DFT results

[PBEsol Born charges] Si(110), with one H on each top Si atom, cell's unreacted Si-H bonds (7, held in place) around the step Si-H* + MoO2Cl2 → Si-MoO2Cl* + HCl, 1.3 nm² cell (remark: not checked against measurements; the product may have lower forms; rough, from few k-points): ΣI_IR of their stretches (after the step, E ∥ surface normal) = 26 km/mol